First-principles data

Formula & Space group & Functional & Remark & Atomic volume [A^3/atom] \\
\hline
PtPd$_3$Se$_8$ & C2/m, no. 12 & r2SCAN+D3(BJ) & - & 20.0 \\
Li$_2$CdCoN$_2$ & Cm, no. 8 & PBEsol & doubtful: a reported test of magnetic order or of stability may not show what is said of it & 11.0 \\
Zn$_2$SnSe$_3$S & Cm, no. 8 & PBEsol & - & 24.0 \\
In$_2$GaSb$_3$ & C2/m, no. 12 & PBEsol & - & 25.7 \\
BeS & P4$_2$/mnm, no. 136 & HSE06 & - & 14.9 \\
NaAg$_2$AsO$_4$ & I$\bar{4}$2m, no. 121 & HSE06 & - & 15.4 \\
La2AgAs2O & C2/m & PBEsol & - & 21.6 \\
Nb$_4$Co$_2$Ag & Cmmm, no. 65 & LDA & - & 14.9 \\
VFe2Sn3 & Cmmm & r2SCAN & - & 19.2 \\
Sr6SnGeO2 & Imm2 & B1WC & - & 25.8 \\
Mg5Ni & P4/mmm & PBEsol & - & 19.3 \\
In$_4$AlAsSb$_4$ & I$\bar{4}$m2, no. 119 & HSE06 & - & 32.5 \\